compound	space group	theory	transverse speed of sound in a polycrystal [km/s]	elastic Debye temperature [K]
AlRuGa	Pmmm	HSE	3.470	451.2